Sc3BiO6 (R3), +1% uniaxial strain along [0001]
functional: GGA-PBEsol
electron effective mass m*: 1.32 m_e